Computed values

DFT (LDA) gives Al-substituted rutile TiO2 (8-f.u. supercell, 2 Al_Ti, 1 oxygen vacancy) (lowest arrangement found, (001) film clamped to the lattice of RuO2, space group Cm, the ideal rutile cell's axes a ≤ b) (remark: not checked against measurements) an a of 4.431 angstrom, a lattice parameter b of 4.431 angstrom, a c-axis length of 2.962 angstrom, a volume per formula unit of 29.06 Å3 and a largest cell-angle deviation Δθ_max from 90° of 1.7 deg. DFT-HSE06 predicts that wurtzite ZnO co-doped with Li (8.33% of cation sites) and In (8.33% of cation sites) (stress-free, one quasi-random Zn40Li4In4O48 cell) (remark: not checked against measurements) has a lattice constant a of 3.279 angstrom and a unit-cell parameter c of 5.209 angstrom. DFT-PBEsol gives rutile TiO2 with 2 Al for Ti and 2 Ta for Ti in 8 formula units (lowest arrangement found, stress-free, space group Imma, the ideal rutile cell's axes a ≤ b) (remark: not checked against measurements) an a of 4.590 angstrom, a lattice parameter b of 4.590 angstrom, a c-axis length of 2.950 angstrom, a volume per formula unit of 31.08 Å3 and a largest cell-angle deviation Δθ_max from 90° of 0.3 deg. DFT-HSE06 predicts that polar orthorhombic (Pca21) ZrO2 with N on 3.12% of the anion sites and H on 3.12% of the anion sites (stress-free, Zr32O60N2H2 cell) (remark: not checked against measurements) has a lattice constant a of 5.261 angstrom, a lattice constant b of 5.058 angstrom and a unit-cell parameter c of 5.096 angstrom. DFT-r2SCAN gives (Zn, V)-codoped AlN in the rocksalt structure (16.7% and 8.33% of cation sites, respectively) (stress-free, one quasi-random Al36Zn8V4N48 cell) (remark: not checked against measurements) a lattice constant a of 4.105 angstrom. DFT-HSE06 gives vacancy-compensated Al-doped Pca2₁ Hf0.5Zr0.5O2, Al on 6.25% of cation sites and vacancies on 1.56% of O sites (stress-free, one quasi-random Hf15Zr15Al2O63 cell) (remark: not checked against measurements) a lattice constant a of 5.252 angstrom, a lattice constant b of 5.024 angstrom and a unit-cell parameter c of 5.059 angstrom. DFT-r2SCAN predicts that polar orthorhombic (Pca21) HfO2 with Mg on 9.38% of the cation sites and compensating vacancies on 4.69% of the O sites (stress-free, one quasi-random Hf29Mg3O61 cell) (remark: not checked against measurements) has a lattice constant a of 5.204 angstrom, a lattice constant b of 5.032 angstrom and a unit-cell parameter c of 5.064 angstrom. DFT-PBEsol predicts that (Mg, Ti)-codoped AlN in the rocksalt structure (8.33% and 8.33% of cation sites, respectively) (stress-free, one quasi-random Al40Mg4Ti4N48 cell) (remark: not checked against measurements) has a lattice constant a of 4.085 angstrom. DFT-HSE06 gives polar orthorhombic (Pca21) HfO2 with Mo on 12.5% of the cation sites and compensating vacancies on 6.25% of the cation sites (stress-free, one quasi-random Hf26Mo4O64 cell) (remark: not checked against measurements) a lattice constant a of 5.309 angstrom, a lattice constant b of 5.014 angstrom and a unit-cell parameter c of 5.077 angstrom. r2SCAN+rVV10 gives TiO2 in the anatase structure with Ti-site substitution of 5 Ge per 8 f.u. (one quasi-random cell, stress-free, space group P2, the ideal anatase cell's axes a ≤ b) (remark: not checked against measurements) an a of 3.724 angstrom, a lattice parameter b of 3.724 angstrom, a c-axis length of 9.286 angstrom, a volume per formula unit of 32.20 Å3 and a largest cell-angle deviation Δθ_max from 90° of 0.1 deg. DFT (LDA) predicts that rutile TiO2 with 2 Lu for Ti and 1 O vacancy in 12 formula units (lowest arrangement found, stress-free, space group Pm, the ideal rutile cell's axes a ≤ b) (remark: not checked against measurements; the rutile cell can't hold a distortion that may lower it) has an a of 4.614 angstrom, a lattice parameter b of 4.614 angstrom, a c-axis length of 3.027 angstrom, a volume per formula unit of 32.18 Å3 and a largest cell-angle deviation Δθ_max from 90° of 3.2 deg. DFT-r2SCAN predicts that Lu-doped zinc-blende GaN (8.33% of cations replaced) (stress-free, one quasi-random Ga44Lu4N48 cell) (remark: not checked against measurements) has a lattice constant a of 4.550 angstrom. DFT-PBEsol predicts that cubic rocksalt (B1) Al0.75Sc0.25N with 12.5% yttrium substitution on the cation sublattice (stress-free, one quasi-random Al30Sc12Y6N48 cell) (remark: not checked against measurements) has a lattice constant a of 4.302 angstrom. DFT-r2SCAN gives AgInSe2 (R-3m) (remark: the lattice has imaginary phonons at 295 K in one or more functionals) a lattice parameter a (hexagonal setting) of 3.964 angstrom and a c (hexagonal axes) of 19.894 angstrom. r2SCAN+rVV10 gives the 180° domain boundary on (21-30) in wurtzite Ga0.630Sc0.370N (an IDB* with a kink every 2½ cells, whose step moves those kinks, one random arrangement of 216 sites) a lattice parameter a of a single domain of 3.313 angstrom and a c (single domain) of 5.192 angstrom. DFT (LDA) predicts that wurtzite AlN co-doped with Mg (8.33% of cation sites) and Si (8.33% of cation sites) ((0001) film at 0% biaxial strain, one quasi-random Al40Mg4Si4N48 cell) (remark: not checked against measurements) has a lattice constant a of 3.094 angstrom and a unit-cell parameter c of 4.953 angstrom. DFT (LDA) predicts that Al0.75Sc0.25N:Ga (8.33 cat%), layered hexagonal structure with the layers fixed flat (clamped to the wurtzite phase's (0001) plane at +3% biaxial strain, one quasi-random Al32Sc12Ga4N48 cell) (remark: not checked against measurements) has a lattice constant a of 3.300 angstrom and a unit-cell parameter c of 4.318 angstrom. DFT-r2SCAN predicts that Hf2Si (I4/mcm) has an a of 6.557 angstrom and a c-axis length of 5.171 angstrom. When it is measured, a = 6.553, c = 5.186 Å (Al2Cu type). DFT (LDA) gives Te-doped polar orthorhombic HfO2 (Pca2₁) with Te on 6.25% of cation sites (stress-free, one quasi-random Hf30Te2O64 cell) (remark: not checked against measurements) a lattice constant a of 5.204 angstrom, a lattice constant b of 4.996 angstrom and a unit-cell parameter c of 5.010 angstrom. DFT-PBEsol predicts that wurtzite GaN with Zn on 25% of the cation sites and Si on 25% of the cation sites (stress-free, one quasi-random Ga24Zn12Si12N48 cell) (remark: not checked against measurements) has a lattice constant a of 3.137 angstrom and a unit-cell parameter c of 5.110 angstrom. DFT-HSE06 gives wurtzite-structure GaN with 50% of its cation sites occupied by Gd (stress-free, one quasi-random Ga24Gd24N48 cell) (remark: not checked against measurements) a lattice constant a of 3.598 angstrom and a unit-cell parameter c of 5.300 angstrom. DFT-PBEsol predicts that Au3Cd (Pm-3m) has an a of 4.120 angstrom. DFT-PBEsol gives rock salt Al0.75Sc0.25N with Gd on 4.17% of the cation sites (stress-free, one quasi-random Al34Sc12Gd2N48 cell) (remark: not checked against measurements) a lattice constant a of 4.223 angstrom. DFT (LDA) gives wurtzite AlN with Ca on 8.33% of the cation sites and Ti on 8.33% of the cation sites (stress-free, one quasi-random Al40Ca4Ti4N48 cell) (remark: not checked against measurements) a lattice constant a of 3.162 angstrom and a unit-cell parameter c of 4.976 angstrom. DFT-r2SCAN gives AlN:Nd (25 cat%), layered hexagonal structure with the layers fixed flat (stress-free, one quasi-random Al36Nd12N48 cell) (remark: not checked against measurements) a lattice constant a of 3.503 angstrom and a unit-cell parameter c of 4.594 angstrom. DFT (LDA) gives Si-doped polar orthorhombic ZrO2 (Pca2₁) with Si on 6.25% of cation sites ((001) film at -3% biaxial strain, one quasi-random Zr30Si2O64 cell) (remark: not checked against measurements) a lattice constant a of 5.080 angstrom, a lattice constant b of 4.854 angstrom and a unit-cell parameter c of 5.121 angstrom. r2SCAN+rVV10 gives rock salt Al0.75Sc0.25N with Zn on 8.33% of the cation sites and Si on 8.33% of the cation sites (stress-free, one quasi-random Al28Sc12Si4Zn4N48 cell) (remark: not checked against measurements) a lattice constant a of 4.180 angstrom. DFT-PBEsol gives wurtzite-structure ZnO with 16.7% of its cation sites occupied by Be (stress-free, one quasi-random Zn40Be8O48 cell) (remark: not checked against measurements) a lattice constant a of 3.135 angstrom and a unit-cell parameter c of 5.067 angstrom. r2SCAN+rVV10 gives vacancy-compensated Ba-doped Pca2₁ ZrO2, Ba on 3.12% of cation sites and vacancies on 1.56% of O sites ((001) film at 0% biaxial strain, one quasi-random Zr31BaO63 cell) (remark: not checked against measurements) a lattice constant a of 5.291 angstrom, a lattice constant b of 5.062 angstrom and a unit-cell parameter c of 5.110 angstrom. r2SCAN+rVV10 predicts that wurtzite BeO with Zn on 16.7% of the cation sites (stress-free, one quasi-random Be40Zn8O48 cell) (remark: not checked against measurements) has a lattice constant a of 2.780 angstrom and a unit-cell parameter c of 4.507 angstrom. r2SCAN+rVV10 gives rock salt Ga0.75Sc0.25N with Lu on 2.08% of the cation sites (stress-free, one quasi-random Ga35Sc12LuN48 cell) (remark: not checked against measurements) a lattice constant a of 4.303 angstrom. DFT-PBEsol predicts that wurtzite GaN with Mg on 4.17% of the cation sites and Hf on 4.17% of the cation sites (stress-free, one quasi-random Ga44Mg2Hf2N48 cell) (remark: not checked against measurements) has a lattice constant a of 3.206 angstrom and a unit-cell parameter c of 5.199 angstrom.